Calculated properties

Cu7MgS6Se2 [P3m1] by DFT-PBEsol -> formation energy -0.31 eV per atom
NiTa3C4 [Immm] by PW91 (remark: doubtful: it includes the strain energy of another functional's geometry) -> formation energy -0.15 eV per atom
V4Cr2O13 [Fmmm] by PBE+U -> formation energy -2.21 eV per atom
AuAlSSe [R3m] by MACE-MPA-0 (machine-learned potential) (remark: doubtful: it includes the strain energy of another functional's geometry) -> formation energy -0.42 eV per atom
LiCaPb2 [F-43m] by PW91 -> formation energy -0.28 eV per atom
TiZrN2 [R-3m] by rSCAN (remark: doubtful: it includes the strain energy of another functional's geometry) -> formation energy -1.90 eV per atom
infinite-layer FeCaO2 [P4/mmm] by DFT-PBEsol (remark: doubtful: it includes the strain energy of another functional's geometry) -> formation energy -2.10 eV per atom
Cu3TlO2 [R-3m] by DFT-PBEsol (remark: doubtful) -> formation energy -0.39 eV per atom
K2CdHgCl6 [P4/mmm] by SevenNet-l3i5 (machine-learned potential) -> formation energy -1.30 eV per atom
cubic pyrochlore Ta2Ca2O7 by DFT (LDA) (remark: doubtful: it includes the strain energy of another functional's geometry) -> formation energy -3.43 eV per atom
W3Nb2C2N3 [Pm] by DFT (LDA) -> formation energy -0.84 eV per atom
VAlC2 [P3m1] by DFT-PBE (remark: doubtful: it includes the strain energy of another functional's geometry) -> formation energy 0.15 eV per atom